Calculated properties

Within r²SCAN with spin–orbit coupling, bismuth platinate pyrochlore (remark: The undoped crystal's own electrons and holes change the coefficient by 10 μV/K or more up to 10¹⁸ per cm³ at 600 K and up to 10¹⁹ at 900 K, and the second set's often at heavier doping and lower temperature too. Those values hang on the gap, and on giving electrons and holes the same relaxation time. r2SCAN usually makes a gap too narrow. HSE06 gives these bands a gap of 1.83 eV) is found to have an undoped Seebeck coefficient at 600 K of 291 μV K⁻¹ and an undoped Seebeck coefficient at 900 K of 223 μV K⁻¹.